crystal  system  method  remark  isotropic ¹⁷O HFCC [MHz]  anisotropic ¹⁷O hyperfine coupling constant b (A∥ = a + 2b) [MHz]
monoclinic HfO2  technetium dopant on a hafnium site, charge -1, spin 1, about C1 symmetry, nucleus: O with 3 Hf at 2.12 to 2.23 Å and 1 Tc at 2.23 Å, 2.23 Å from the atom with the most spin  r2SCAN on HSE06 geometries  in a test radical the isotropic part was over 25% off the all-electron value  -7.95  -2.07